Computed values

1. CaSiCl6 in R-3: HSE06 hybrid DFT E_form -1.54 eV per atom
2. Zr3NbGa2C2 in P-3m1, P-3m1-ordered, unlike-pair fraction 17%: DFT (PBEsol) electronic DOS in a window of about ±0.4 eV centered on the Fermi energy 0.374 states/eV per atom, energy difference ΔE with respect to the P3m1 ordered configuration -0.082 meV/atom
3. Fe4IrIn5 in P4/mmm: DFT (PBEsol) E_form 0.22 eV per atom
4. Mg2Si2SbPAs2 in P1: HSE06 hybrid DFT calculated lowest direct bandgap 1.497 eV
5. AlMo3 in Immm: DFT-LDA volume per atom 14.9 Å^3/atom
6. HgZnSeTe in Cc: PET-OMAD-S (machine-learned potential) bulk modulus B 50 GPa
7. NbCo2 in P63/mmc, -1.5% biaxial strain in the (10-10) plane: HSE06 hybrid DFT net magnetization 1.52 μ_B/atom
8. Co4AgRu5 in P4/mmm, under uniaxial strain of +2% in the [100] direction, other dimensions fixed: DFT (PBEsol) electronic DOS in a window of about ±0.2 eV centered on the Fermi energy 1.251 states/eV per atom, spin polarization near the Fermi level -10.68 %, maximum spin magnetic moment on a single atom 0.954 Bohr magnetons, E_strain 6.464 meV/atom, axial stress under uniaxial loading (tensile positive) 8.232 GPa